DFT results

Compound, System, Functional, Remark, Result
"nitrogen-on-oxygen substitutional defect in InGaZnO4 (amorphous, 3 K/ps cooling)", "at an O site originally bonded to Ga at 1.82 Å, Zn at 1.91 Å, In at 2.07 Å", DD-PBE0, "a learned potential made the glass; not checked against measurements, and a related check on crystals missed; a single hole may be bound too weakly; one site in one model", effective correlation energy U 0.74 eV
dipolar dissociation (DD) channel e⁻ + IrOF3 → O⁻ + [IrF3]⁺ + e⁻ (gas phase), -, PBE0-D3(BJ)//ωB97X-D3(BJ), "not checked against measurements; includes a large, rough spin-orbit shift; a ground state's spin is unsure", thermodynamic threshold (T = 0 K) 13.23 eV
"HCl-adsorbed hydroxylated m-HfO2 (001) surface, 7.6 bridging OH groups/nm²", "coverage 0.95 per nm², reacted: split into Cl (on Hf) and H (on O), 1 Cl-H bond opened", HSE06-D3//r2SCAN+rVV10, not checked against measurements; other products may be lower, "reaction energy for chemisorption from the gas, with reaction at the surface (negative = exothermic) -1.64 eV"
an extra Ni atom in hydrogenated amorphous silicon carbonitride (SiCN:H) with 39% H, "charge +3, Fermi level at mid-gap, mean over cells' lowest sites", HSE06 on r2SCAN geometries, not checked against measurements; the glass is a bond-switching model; charge or spin leaves the guest in some cells; an electronic state is unsure; the glass settled further in some cells; this method may prefer other sites, solution energy with a gas-phase Ni atom as reference 2.97 eV
"Mo(110), with half a layer of O in threefold hollows (2×1)", "surface Mo atom (bonded to O, H and 10 Mo; 1.2 Å below the adsorbate-free surface's top heavy atom; one of 2 alike) beside reacted SiH4 (split into SiH3 (on O) and H (on Mo)), coverage 0.89 per nm²", RPBE ΔSCF on r2SCAN+rVV10 geometries, "its lab check passed, but had no case like this; other products may be lower", molybdenum 3d5/2 electron binding energy below the Fermi level after calibration against a single experimental peak 228.00 eV; Mo 3d5/2 binding energy shift relative to the substrate peak 0.10 eV
Ru(0001) (clean surface), "C atom (bonded to 3 H and Al, and to Ru of the surface; one of 2 alike) of intact adsorbed AlMe2(OiPr), coverage 0.99 per nm²", r2SCAN ΔSCF on r2SCAN+rVV10 geometries, "not checked against measurements; at best metastable, as a reacted form is lower", "C 1s core-level shift (CLS) with respect to carbon bonded to 3 H and one Al in the free dimethylaluminium isopropoxide molecule, after adding the work function of the surface without the adsorbate -1.03 eV; initial-state part of the C 1s shift (relative to C bonded to 3 H and Al in gaseous AlMe2(OiPr), after adding the adsorbate-free surface's work function) 1.85 eV; final-state (screening) part of the C 1s shift (relative to C bonded to 3 H and Al in gaseous AlMe2(OiPr), after adding the adsorbate-free surface's work function) -2.88 eV"
"Ni(PF3)4 adsorbed on the H-precovered (2.6 nm⁻²), Ni/Si-terminated NiSi(111) surface", 1.54 nm² cell, r2SCAN+rVV10//rev-vdW-DF2, the same calculation in rev-vdW-DF2 missed its lab check on clean surfaces, "adsorption energy, with more negative values meaning stronger binding -0.61 eV; change in adsorption energy relative to the clean surface (positive = weaker binding) 0.02 eV"
a-In–Ga–Zn–O with cation ratio In:Ga:Zn = 1:3:2, "Zn atom (bonded to 4 O; 2.56 Å from the defect) at interstitial H (charge -1; as a hydroxyl; nearest metals Zn at 2.6 Å, Ga at 2.6 Å, Ga at 2.7 Å, In at 3.3 Å and In at 3.3 Å)", LAK on r2SCAN geometries, "such values missed their lab check; a learned potential made the glass; metals trap two of the electrons, and in HSE06 such forms are almost never as stable as charge +1", ⁶⁷Zn NMR quadrupolar coupling parameter C_Q -21.4 MHz
exchange reaction HfCl4(g) + AlI3(g) → HfCl3I(g) + AlClI2(g), -, PW6B95-D3(BJ)//ωB97X-D3(BJ), not checked against measurements, ΔHr(T = 298 K) 6.3 kJ mol⁻¹
AlCl2 on Al/Ir-terminated IrAl(110), -, rev-vdW-DF2, this method missed its lab check, "formation energy relative to Al(s), HCl(g) and H2(g) -4.07 eV"
amorphous-phase TiO2, "one Ne atom, at one cell's bottleneck, in a ring of 5 Ti and 5 O atoms, centred 1.64 Å from the nearest atom of the undisturbed glass, closest contact Ne to O 2.23 Å", rev-vdW-DF2 on r2SCAN+rVV10 geometries, not checked against measurements; a learned potential made the glass, "permeation barrier (highest point on the lowest-barrier path through the glass, relative to the free gas) 1.76 eV; bottleneck energy of the easiest diffusion path through the glass, relative to the most stable site 1.68 eV"
hydrogenated amorphous silicon carbon nitride (SiCN:H) with 21 at.% H (model composition Si46N32C26H28), "one CO molecule, at one cell's lowest site, centred 2.16 Å from the nearest atom of the undisturbed glass, closest contact O to H 2.48 Å", PBE0-D3(BJ) on r2SCAN+rVV10 geometries, "not checked against measurements; the glass is a bond-switching model; bonds of the glass change; for the intact gas, which may also react with the glass; counted from a lower form of the glass", "solution energy (relative to the free gas, negative if bound) -0.39 eV"
substitutional C at the Mo site 1.5 Å below the Si-terminated Mo3Si(110) surface, C relaxes off the site, rev-vdW-DF2, this method missed its lab check on pure metals, "substitution energy of C for Mo (C referenced to gas-phase CH4 minus 2 H2, Mo to solid Mo) 3.63 eV; segregation energy ΔE_seg referenced to a like site 4.1 Å beneath the surface (negative values favour this site) -0.41 eV"
amorphous Si40O70 cell representing SiOₓ at x = 1.75, "one H2 molecule, at one cell's bottleneck, in a ring of 10 Si and 9 O atoms, centred 2.15 Å from the nearest atom of the undisturbed glass, closest contact H to O 2.30 Å", transition-state theory on r2SCAN+rVV10, not checked against measurements; the glass is a bond-switching model; uncertain by an order of magnitude or more; a real film may be far more permeable, "cell-specific log10 permeability (mol/(m s Pa), dilute gas, T = 25 °C) -20.9; cell-specific log10 permeability (mol/(m s Pa), dilute gas, T = 200 °C) -18.0; cell-specific log10 permeability (mol/(m s Pa), dilute gas, T = 400 °C) -16.5; cell-specific log10 permeability (mol/(m s Pa), dilute gas, T = 900 °C) -14.9"
"gallium zinc oxide (amorphous, 5 Ga per 1 Zn)", "O vacancy holding one H (charge 0; as H on metal; the missing O was bonded to 3 Ga; nearest metals Ga at 1.3 Å, Ga at 1.7 Å, Ga at 2.8 Å, Ga at 3.3 Å and Ga at 3.5 Å)", HSE06 on r2SCAN geometries, not checked against measurements; a learned potential made the glass; this form is never the stable one in HSE06, "second-moment width √M2 of the full In, Ga and H ESR hyperfine envelope 80.9 mT; square root of the second central moment of the full EPR spectrum due to In, Ga and H hyperfine interactions without the nucleus contributing most 39.9 mT; effective fraction of the ~170-atom cell over which the spin is delocalised (participation ratio) 0.046"
surface reaction Al(N(CH3)2)2(ads) + Ta(CH3)3Cl2(ads) → Al(N(CH3)2)2Cl(ads) + Ta(CH3)3Cl(ads) on Al-terminated Al3Ta(110), -, r2SCAN+rVV10//rev-vdW-DF2, "this method puts whole depositions too far uphill; an adsorbed state has a lower form, perhaps behind a barrier", ΔE of reaction with adsorbates at infinite separation -2.59 eV